When the gas-phase reaction PMe2(SiH3) → PMe2 + SiH3 is calculated with PBE0-D3(BJ), the d_reactant(P-Si), leaving ligand is 2.246 angstrom, the summed Wiberg-Mayer bond order to the departing ligand is 0.99, the inverse compliance constant of the breaking bond is 191 N/m, the QTAIM charge of the leaving ligand in the reactant is 0.52 e and the bond snapping energy (electronic, unrelaxed fragments) is 291 kJ mol⁻¹.